DFT results

Calculations on MgPb2Zn5Te8 in No. 156 with PET-MAD-S 1.6 (machine-learned potential) yield a V/N of 33.0 A^3/atom. Calculations on Sr3PCl3 in No. 221 (using the Ca3PCl3 cell parameters) with GW (G₀W₀@PBE) yield a calculated energy band gap of 1.93 eV.